DFT results

HSE06 predicts that cubic Ba4 Ge1 Si3 Sr4 (space group No. 215) has a ΔH$_{mix}$ relative to BaSrSi (F$\bar{4}$3m) and BaSrGe (F$\bar{4}$3m) of 0.081 meV per atom.
r2SCAN predicts that tetragonal Ba2 Ge1 Si1 Sr2 (space group No. 115) has a ΔH$_{mix}$ relative to BaSrSi (F$\bar{4}$3m) and BaSrGe (F$\bar{4}$3m) of -0.017 meV per atom.